The reaction MoO2Cl2 → MoO2Cl* + Cl* at a full inhibitor layer of trimethoxy(propyl)silane (bound by Si(nPr)(OMe)3 → SiC6H15O3* + ½ H2; 1.8 per nm²) on pristine Pt(111) (1.67 nm² of surface per supercell) was studied in rev-vdW-DF2//r2SCAN+rVV10 (remark: not checked against measurements; from a constrained structure, not a true saddle; the top may be a constrained point on the way into the layer), where its transition-state energy (relative to the separated reactants) equals -0.19 eV and its shift of the transition-state energy by the inhibitor (inhibited less uninhibited surface, each at its best site) equals 0.90 eV.
A free-standing 1.73 nm thick (100) film of Ir (space group Fm-3m) (9 atomic layers, 300 K, current along [011]) was studied in PBEsol on rescaled r2SCAN geometries (remark: not checked against measurements), where its ballistic conductance per width (Fermi level shifted by -0.2 eV) equals 35.9 G₀/nm, its ballistic conductance per width (Fermi level shifted by -0.1 eV) equals 34.5 G₀/nm, its ballistic conductance per width (Fermi level shifted by +0.1 eV) equals 38.8 G₀/nm and its ballistic conductance per width (Fermi level shifted by +0.2 eV) equals 39.8 G₀/nm.
Within RPBE, Ta_4 on O-terminated TiN(111), O filling every site of the next N layer (no reaction with the surface) (remark: the same calculation in r2SCAN+rVV10 missed its lab check; a much lower form may have been missed; a larger cell may hold a lower, longer shape; rests on an intact structure that is metastable against reacting with the surface; an idealized termination; the flat form isn't level) is found to have an energy of the heaped or upright form less the flat-lying form of -0.44 eV.
the gas-phase dissociative electron attachment e⁻ + PH2(OEt) → PH2 + OEt⁻ was studied in B2GP-PLYP-D3(BJ)//ωB97X-D3(BJ) (remark: not checked against measurements), where its thermochemical threshold energy at 0 K equals 1.73 eV.
The model's 80 Si atoms bonded to four Si in the Si in a stack of HfO2/N-incorporated SiO2 on (001) silicon was studied in PBEsol on HSE06 geometries (remark: atoms' shifts narrowly missed their lab check; one small model of the interface; the frozen core made Si's shifts 12% too large in test molecules), where its mean initial-state Si 2p binding-energy shift (relative to the mean line inside the Si) equals -0.04 eV, its lowest initial-state Si 2p binding-energy shift (relative to the mean line inside the Si) equals -0.62 eV and its highest initial-state Si 2p binding-energy shift (relative to the mean line inside the Si) equals 0.29 eV.
Within DFT (PBEsol), Ti-site-substituted SrTiO3 in the perovskite structure (1 Hf per 4 f.u.) ((110) film, -2% epitaxial strain, P1 structure) (remark: not checked against measurements; for one orientation of the dopants) is found to have a computed band gap of 2.4 eV.
Within rev-vdW-DF2, CH3CHCH2 adsorbed on Hf/N-terminated HfN(100) (remark: the program warned about an electronic state) is found to have a shortest bond from adsorbate C to surface Hf of 2.30 Å, a longest C-H bond length within the adsorbate of 1.12 Å and a longest C-C bond length within the adsorbate of 1.56 Å.
Within r2SCAN+rVV10, an N atom (in C12H31MoN4; bonded to 2 C and Mo; N-C 1.45 Å, N-Mo 1.97 Å) of the adsorbed product of the step O-H* + Mo(NtBu)2(NMe2)2 → O-Mo(NtBu)(NHtBu)(NMe2)2* on α-cristobalite SiO2(101) with 4.9 single silanols per nm² (coverage 0.61 per nm²) (remark: the product may have lower forms) is found to have a height above the adsorbate-free surface's top heavy atom of 1.9 Å.
A freestanding NW (wire axis ∥ [100], D = 0.44 nm) of Mo (space group Im-3m, cubic) (3 atoms per period) was studied in DFT (r2SCAN) (remark: not checked against measurements; partly reconstructed from the ideal cut; magnetic here, unlike the bulk, perhaps spuriously), where its excess energy over the bulk crystal (0 K) equals 2.881 eV/atom and its excess energy per nominal surface area (0 K) equals 3.21 J/m².
An O atom (neighbours Ga at 1.87 Å (which has 4 O), Ga at 1.91 Å (4 O), Zn at 2.03 Å (4 O), Zn at 2.24 Å (4 O); 2.66 Å from the defect) at an O vacancy holding one H (charge +1; as H on metal; the missing O was bonded to 2 Ga and 2 Zn; nearest metals Ga at 1.8 Å, Zn at 2.1 Å, Ga at 2.4 Å, Zn at 2.6 Å and Ga at 3.4 Å) in amorphous GaZnO_x (Ga/Zn = 2/1) was studied in DFT (r2SCAN) (remark: such values missed their lab check; a learned potential made the glass), where its quadrupole coupling C_Q of ¹⁷O equals -2.96 MHz and its field-gradient asymmetry η equals 0.82.
Sb on N's site in wurtzite GaN (space group P63mc) (net spin 2 μB at charge +2 and 1 μB at charge +1) was studied in DFT (r2SCAN) (remark: the spin is unsure; such values missed their lab check), where its emission width at 0 K (electron capture at charge +2) equals 0.35 eV.
wz-AlN with a cation-site Gd concentration of 33.3% ((0001) film, +2% biaxial strain, one Al32Gd16N48 SQS) was studied in r2SCAN+rVV10, where its effective coordination number of Al equals 3.9, its mean bond length of Al equals 1.938 Å, its effective coordination number of Gd equals 4.1, its mean bond length of Gd equals 2.279 Å, its effective coordination number of N equals 3.3 and its mean bond length of N equals 1.983 Å.
Within PBEsol ΔSCF on HSE06 geometries, the mean line of the regular Si atoms inside the Si in a stack of Al2O3/Si(001) stack (remark: one small model of the interface) is found to have a core-level Si 2p binding energy (from the valence band maximum of Si, calibrated to one measured line) of 99.62 eV.
Within DFT (r2SCAN), an O atom (bonded to 2 In and 1 Ga; 2.98 Å from the defect) at an O vacancy holding one H (charge +1; as H on metal; the missing O was bonded to 2 In and 1 Ga; nearest metals In at 1.9 Å, In at 2.1 Å, Ga at 2.6 Å, Ga at 3.1 Å and Ga at 3.3 Å) in amorphous InGaO_x (In/Ga = 2/1) (remark: not checked against measurements; a learned potential made the glass; without the cell's charged background, about 0.2 eV higher per unit of positive charge; with the core hole its sign may differ) is found to have an initial-state O 1s binding-energy shift (relative to its element's mean in the defect-free film) of -0.29 eV and an initial-state O 1s binding-energy shift (relative to the same atom without the defect) of 0.07 eV.
Ti72Si18N10 in the amorphous state (melt-and-quench structure, atoms held fixed) was studied in LDA + Kubo-Greenwood on PBEsol geometries (remark: the same calculation in r2SCAN missed its lab check on glasses; a learned potential made the glass), where its residual resistivity equals 182 μΩ cm.
Within r2SCAN+rVV10, the removal of one surface atom as GeF4(g) on initially bare Si0.5Ge0.5(100), with buckled dimers (p(2×2)), after adsorbing 9.8 F per nm² (periodic surface cell, 1.23 nm² in area) (remark: not checked against measurements; a rebuilt layer, which a real surface needn't reach; an upper bound; one random arrangement of the alloy) is found to have a removal energy (at the easiest site found, with any ligands taken from the surface) of 6.18 eV.
Within RPBE on r2SCAN geometries, Ta on W's site in amorphous WSi2 (mean over sites) (remark: not checked against measurements; a learned potential made the glass; sites were chosen for an easy hop of the host's atom) is found to have a binding energy to a neighbouring W vacancy (positive if they attract) of -0.10 eV, a barrier to hop into a neighbouring W vacancy of 1.74 eV and an activation energy of the vacancy hop relative to W's own (barrier difference less binding) of -0.40 eV.
Within r2SCAN-D4//ωB97X-D3(BJ), the gas-phase dissociative electron attachment e⁻ + APTES → CH3CH2OSi(OCH2CH3)CH2CH2CH2NH2 + OEt⁻ (parent molecule: (3-aminopropyl)triethoxysilane) (remark: not checked against measurements) is found to have a thermochemical threshold energy at 0 K of 3.25 eV.
Mg substituting for Al at the Σ5 (310)[001] symmetric tilt grain boundary in RuAl with the CsCl structure (lowest-energy site, one solute atom per 0.84 nm²) was studied in DFT (r2SCAN), where its shortest Mg-Al distance from the solute equals 2.59 Å, its shortest Mg-Ru distance from the solute equals 2.59 Å, its Bader charge of the Mg solute equals 1.59 e and its Voronoi volume of the Mg solute equals 16.0 Å³.
Within harmonic transition-state theory on optB88-vdW//rev-vdW-DF2, the reaction Ru(dmbd)* → Ru* + dmbd* on Ru(10-11) (dmbd: 2,3-dimethylbutadiene) (remark: the same calculation in rev-vdW-DF2 missed its lab check on barriers; an earlier saddle may be higher) is found to have a log10 of the forward rate constant in s⁻¹ (200 °C) of 7.8, a log10 of the forward rate constant in s⁻¹ (300 °C) of 8.6, a log10 of the forward rate constant in s⁻¹ (400 °C) of 9.2 and a log10 of the backward rate constant in s⁻¹ (300 °C, per site at unit coverages) of 7.6.
Within r2SCAN+rVV10, a single O atom on clean rutile-phase TiO2(110) (areal density of adsorbates: 0.87 nm⁻²) is found to have a shortest bond from adsorbate O to surface Ti of 2.10 Å and a shortest bond from adsorbate O to surface O of 1.46 Å.
single Cu atom on suspended 1H-MoS2 monolayer with a nearest opposite-face pair of S vacancies at 2% biaxial tension was studied in RPBE on r2SCAN+rVV10 geometries (remark: the same calculation in r2SCAN+rVV10 missed its lab check), where its binding energy (at its deepest site, against the free atom, positive if bound) equals 2.28 eV, its energy relative to the free atom (at the transition state for passing through) equals 0.06 eV, its energy relative to an adatom on the pristine sheet (at its deepest site) equals -1.46 eV and its energy relative to an adatom on the pristine sheet (at the transition state for passing through) equals 0.87 eV.
Within HSE06 + Boltzmann transport with a constant mean free path, In5Bi3 (space group I4/mcm, tetragonal) (cell and coordinates from the r²SCAN meta-GGA) (remark: not checked against measurements; without dispersion, so weakly bound layers or chains may lie too far apart) is found to have a transverse orbital magnetoresistance Δρ/ρ (averaged over three axes, with field times mean free path at 100 T nm) of 11 %, a transverse orbital magnetoresistance Δρ/ρ (averaged over three axes, with field times mean free path at 1000 T nm) of 200 %, a longitudinal orbital magnetoresistance Δρ/ρ (averaged over three axes, with field times mean free path at 100 T nm) of 6.2 % and a longitudinal orbital magnetoresistance Δρ/ρ (averaged over three axes, with field times mean free path at 1000 T nm) of 62 %.
cyclo[CH2CH2CH2CHCH](ads) on Rh(111) was studied in RPBE//rev-vdW-DF2 (remark: the same calculation in rev-vdW-DF2 missed its lab check), where its adsorption energy (negative if bound) equals -0.16 eV and its formation energy (against CH4(g) and H2(g)) equals 5.21 eV.
Within r2SCAN ΔSCF on r2SCAN+rVV10 geometries, a Si atom (bonded to 4 Cl, and to O of the surface) of intact adsorbed SiCl4 on bare MgO(100) surface (adsorbed at an areal density of 0.71/nm²) (remark: its lab check passed, but had no case like this; a bond of the surface opens) is found to have a core-level Si 2p3/2 binding energy (from the vacuum level of the adsorbate-free surface, calibrated to one measured line) of 107.97 eV.
An O atom (bonded to 4 In at 2.10 to 2.26 Å) in amorphous InZnO_x (In/Zn = 5/1) (quenched structure 1, no defects) was studied in LAK on r2SCAN geometries (remark: such values missed their lab check; a learned potential made the glass), where its quadrupole coupling C_Q of ¹⁷O equals -2.41 MHz.
the gas-phase dissociative electron attachment e⁻ + V(NMe2)4 → V(NMe2)3⁻ + NMe2 was studied in PBE0-D3(BJ)//ωB97X-D3(BJ) (remark: not checked against measurements), where its thermochemical threshold energy at 0 K equals 2.31 eV.
rock-salt AlN co-doped with 16.7 at.% Zn and 8.33 at.% Ta (cation basis) (0 GPa, Al36Zn8Ta4N48 quasirandom supercell, single configuration) was studied in r2SCAN+rVV10 (remark: not checked against measurements), where its lattice constant a equals 4.133 Å.
Within HSE06 on r2SCAN+rVV10 geometries, cubic zinc-blende Al0.67Sc0.33N with Ge substituted on 18.8% of the cation sites and 6.25% of the cation sites left vacant for charge compensation (0 GPa, Al20Sc16Ge9N48 quasirandom supercell, single configuration) (remark: not checked against measurements) is found to have a highest filled level relative to the wurtzite phase's (aligned at the anions) of 0.16 eV and a lowest empty level relative to the wurtzite phase's (aligned at the anions) of -0.46 eV.
Within RPBE//rev-vdW-DF2, the reaction SiH3OCH(CH2N(CH3)2)(CH3)* → dmap* + SiH3* on Ni/Si-terminated NiSi(010) (axes b < a < c) (dmap: 1-dimethylamino-2-propoxide) (remark: the saddle has no imaginary mode on a rigid slab; the barrier may be too low, as DFT didn't follow the whole path; it probably has a faster way to split) is found to have an energy of the transition state relative to the gas-phase reactant of 0.31 eV.
Ge-doped tetragonal ZrO2 (P42/nmc) with 25% of the cation sites substituted (0 GPa, Zr24Ge8O64 quasirandom supercell, single configuration) was studied in hybrid DFT (HSE06) (remark: the same calculation in r2SCAN+rVV10 missed its lab check; the tetragonal cell is distorted, and is tetragonal only on average), where its mean static permittivity (at fixed strain) equals 30.2, its lowest principal static permittivity (at fixed strain) equals 17.9, its middle principal static permittivity (at fixed strain) equals 35.1 and its highest principal static permittivity (at fixed strain) equals 37.7.
the aqueous reaction H2O2 + GeHF2(GeH3) → H2O + GeF2(OH)(GeH3) (undissociated molecules at 1 mol/L in pure water, no explicit solvent) was studied in PBE0-D3(BJ)/SMD//B3LYP-D4 (remark: checked against only a few measurements), where its Gibbs energy of reaction at 25 °C equals -381.1 kJ/mol.